DFT results

Calculations on a surface Si atom (bonded to Si and 2 Ge, and to F of the adsorbate; 0.4 Å below the adsorbate-free surface's top heavy atom) beside reacted SF6 (split into F3S (on Ge), F (on Ge) and 2 × F (on Si)) on bare Si0.5Ge0.5(100) slab with surface dimers buckled in a p(2 × 2) pattern (at a coverage of 0.82/nm²) with r²SCAN on r²SCAN+rVV10 geometries (remark: one random arrangement of the alloy; other products may be lower) yield a Si Bader charge (ground state) of 1.02 e and a Q_Bader of Si (final state, incl. core-hole charge) of 0.22 e.
Calculations on a Si atom (bonded to 3 H and N) of intact adsorbed SiH3(NiPr2) on bare β-Si3N4(0001) (coverage 0.67 per nm²) with r²SCAN on r²SCAN+rVV10 geometries (remark: the surface is metastable, as it has a lower form; at best metastable, as a reacted form is lower) yield a Si Bader charge (ground state) of 2.73 e, a Q_Bader of Si (final state, incl. core-hole charge) of 2.04 e and a Bader electron gain ΔN of the adsorbate in response to core ionization (overestimates the transferred charge) of 0.25.